Compound & Space group & Case & Theory & Surface formation energy [J m-2] \\
\hline
Sm3MnGaS7 & P6_3 & (10-10) face, terminated by a half-occupied layer of Mn over 2 S & r2SCAN & 0.7 \\
SrAg2SnSe2S2 & C2 & (001) face, terminated by a half-occupied layer of Sr over Se, Ag and SnS & r2SCAN+rVV10 & 0.5 \\